First-principles data

* neutral Zn atom interacting with a neutral Se atom in vacuum, lowest state found, referenced to the free atoms: scalar-relativistic Hartree-Fock (remark: not checked against measurements) potential energy of interaction with the atoms 2 Å apart 0.549 eV, potential energy of interaction with the atoms 2.2 Å apart -0.346 eV
* a Si dangling bond (backed by one Ge, one O and one Si) near the interface of HfO2/SiO2 on Si0.75Ge0.25(001) strained to Si, 0.6 Å into the Si0.75Ge0.25 from interface 1, the upper (001) face of Si0.75Ge0.25 against SiO2, total charge 0, reaction: Si-F + H2O → Si-OH + HF: r²SCAN + harmonic transition-state theory (remark: one path at one site in one model; more than one step, with one saddle converged; only H's modes are counted, with one too many at the saddle; no tunnelling; not checked against measurements) H/D KIE for the forward step at 125 °C 0.9, H/D KIE for the forward step at 400 °C 0.9, k_H/k_D for the reverse reaction at 125 °C 0.8, k_H/k_D for the reverse reaction at 400 °C 0.9
* bare (110) face of tungsten, reaction Hf(MeCp)2Me(OMe) → C14H19HfO* + H* (by C-H scission; Hf(MeCp)2Me(OMe) = methoxo(methyl)bis(methylcyclopentadienyl)hafnium) at a full inhibitor layer of butanal (bound by butanal → C4H7O* + ½ H2; 4.0 per nm²), 1.48 nm² surface unit cell, gas-phase pressure of 10 Pa: transition-state theory on rev-vdW-DF2//r²SCAN+rVV10 (remark: not checked against measurements; a product has no bond to the surface, and might desorb; assumes that the H is carried off; with estimated vibrations) log10 of the net rate per site in s⁻¹ at 150 °C, for this reaction in the absence of competing ones -18.3, log10 of the net rate per site in s⁻¹ at 250 °C, for this reaction in the absence of competing ones -15.6, log10 of the net rate per site in s⁻¹ at 350 °C, for this reaction in the absence of competing ones -13.8
* tetragonal (P42/nmc) Hf0.5Zr0.5O2 with Y on 6.25% of the cation sites and Ta on 6.25% of the cation sites, stress-free, one quasi-random Hf14Zr14Y2Ta2O64 cell: PBEsol (remark: not checked against measurements) orientationally averaged ε_∞ 5.36
* 2×1-reconstructed Si(001), otherwise H-terminated, reaction C2H4(g) → C2H4* (addition to dangling bonds; one C atom bonds to each site) at the two atoms of one dimer (bare Si and bare Si), periodic surface cell, 2.36 nm²: r²SCAN+rVV10 TS bond distance C-Si, shorter of the two bonds formed in the reaction 2.09 angstrom, distance between C and Si at the transition state, the longer of two bonds the reaction forms 2.90 angstrom, lower bound on the size of the imaginary frequency along the reaction coordinate at the TS 149 cm⁻¹
* reaction Ru(EtCp)(dmpd)* → Ru(cyclo[C(CHCH3)CHCHCHCH])(dmpd)* + H* on Ru(0001) precovered with 5.0 H per nm², 1.59 nm² cell, dmpd: 2,4-dimethylpentadienyl: harmonic transition-state theory on RPBE//rev-vdW-DF2 (remark: the search may have missed a lower arrangement of the layer; may be too fast, as any rise to the separated fragments isn't counted; the reactant is unbound in this method, so this means little) log10 k_fwd (s⁻¹) at 200 °C 6.8, log10 k_fwd (s⁻¹) at 300 °C 7.9, log10 k_fwd (s⁻¹) at 400 °C 8.7
* amorphous SiO₂ with an OH coverage of 4.1 nm⁻², etch step (*O)3Si(OH) + HF(g) → (*O)2SiF(OH) + *OH (HF breaking the Si-O back bond), site with one Si atom initially bonded to four O atoms (1.60, 1.63, 1.64, 1.64 Å), 1.45 nm² surface cell: ωB97M-V//r²SCAN+rVV10 (remark: not checked against measurements; one patch of a glass that a learned potential made; one site of one small amorphous model; the surface is metastable, as it has a lower form) energy of adsorption before the reaction step (negative if bound) -0.59 eV, product energy with respect to the separated reactants -1.11 eV, minimum ΔE_rxn over the sites sampled (separated reactants → product) -1.64 eV
* amorphous oxide of In and Ga in the atomic ratio 1:1, H atom (of a hydroxyl; nearest O at 0.980 and 1.80 Å; its O has Ga at 1.89 Å (which has 3 O), In at 2.16 Å (7 O)) at an O vacancy holding two H (charge +2; as one H on metal and a hydroxyl; the missing O was bonded to 1 In and 2 Ga; nearest metals Ga at 1.6 Å, In at 2.1 Å, Ga at 2.7 Å, Ga at 3.0 Å and In at 3.2 Å): r2SCAN (remark: such values missed their lab check, which had only other elements; a learned potential made the glass) quadrupolar coupling C_Q(²H) 0.249 MHz, asymmetry η_Q of the quadrupole coupling tensor 0.06